First-principles data

formula & case & functional & remark & binding energy to a neighboring Nb vacancy (positive = attractive) [eV] & energy barrier for hopping into an adjacent Nb vacancy [eV] \\
\hline
Ga_Nb substitutional defect in amorphous Ni60Nb40 & average over sites & RPBE on r2SCAN geometries & not checked against measurements; a learned potential made the glass; only 1 site gave a value; sites were chosen for an easy hop of the host's atom & -0.11 & 0.27 \\